Simulation summary

nitrogen-on-oxygen substitutional defect in InGaZnO4 (amorphous, low density, 5.24 g/cm³), 5-site average, replaced O surrounded by 2 Ga and 1 Zn by DFT-HSE06 (remark: a learned potential made the glass; not checked against measurements, and a related check on crystals missed) → reaction energy of filling the O vacancy (negative if favourable) (from ½N2, charge 0 when empty and -1 when filled, Fermi level at the conduction band minimum) 0.34 eV